DFT results

- Zr-O bond breaking by H$_{3}$PO$_{4}$(aq) in ZrO$_{2}$ modeled as a Zr(OH)$_{3}$-OZr(OH)$_{3}$ cluster, extra explicit waters: 4, etchant: 1 M, path: new group binds to the metal first: B3LYP-D4/C-PCM (remark: this method missed its lab check; a lower path may exist; the metal has fewer neighbors than in many solids, so may react far more easily than its film; the metal may hold too few waters; ωB97M-V's barriers on metals are below measured ones; forms with a further bridge, which can be much lower, were left out) free energy rise between the two structures that determine the ωB97M-V barrier (25 °C) 37.7 kJ/mol
- antipolar Pbca phase of ZrO$_{2}$ with Tm substituted on 18.8% of the cation sites and 4.69% of the O sites vacant for charge compensation, zero stress, one Zr$_{26}$Tm$_{6}$O$_{61}$ special quasirandom structure (SQS): r2SCAN+rVV10 (remark: a more distorted form of the stress-free antipolar phase is lower) mean net Bader charge of Tm 2.20 e, mean net Bader charge of Zr 2.68 e, mean net Bader charge of O -1.36 e
- decomposition step of surface-bound cyclic CCHCHCHCH to cyclic CCCHCHCH plus adsorbed H on Rh(100): RPBE//rev-vdW-DF2 E$_{TS}$ − E$_{IS}$, with the adsorbed reactant as initial state 0.61 eV
- migration of Au atoms through the bulk iridium lattice: r²SCAN (remark: this method missed its lab check) energy of substitutional Au above the most favourable Au configuration there 0.00 eV, relative stability of the Au_Ir–V_Ir pair (energy above the most stable Au state there) 1.33 eV
- SiO$_{2}$ on Si(001) under 1.5% in-plane biaxial tension, Si atom (bonded to 1 H at 1.60 Å and 3 Si at 2.35 to 2.36 Å; bonded to the added H; 8.5 Å into the Si from the other interface) at interstitial H (charge +1; 8.2 Å into the Si from the interface) in a stack: HSE06 ΔSCF (remark: atoms' shifts narrowly missed their lab check; one small model of the interface; the frozen core made Si's shifts 12% too large in test molecules) Si 2p XPS chemical shift from the mean binding energy inside the defect-free silicon 1.11 eV
- bare anatase TiO2(101), ordered monolayer of the carboxylic acid C12H22O2 (R-COOH → RCOO* + H*, R = undec-10-enyl, H* on a surface anion), 2.58 molecules per nm², 1 per cell: r2SCAN+rVV10 on rev-vdW-DF2 geometries (remark: this kind of calculation missed its lab check; such changes were mostly too negative) work function shift ΔΦ on coating (vacuum-level step, excluding band bending) -1.27 eV
- gas-phase proton-transfer reaction Mo(OH)F$_{5}$ + H$_{2}$O → Mo(OH)$_{2}$F$_{4}$ + HF: PW6B95-D3(BJ)//ωB97X-D3(BJ) (remark: the same calculation in ωB97M-V missed its lab check on activation energies) enthalpy barrier at 298 K with respect to the free reactants on the singlet potential energy surface 48.9 kJ/mol
- Si2Cl6 adsorbed on Ni/Si-terminated NiSi(111) precovered with 1.9 (Cp) per nm², 1.54 nm² cell: RPBE//rev-vdW-DF2 (remark: the same calculation in rev-vdW-DF2 missed its lab check on clean surfaces; the clean surface's cell may differ in width) adsorption energy penalty vs. the clean surface (positive = weaker binding) 0.08 eV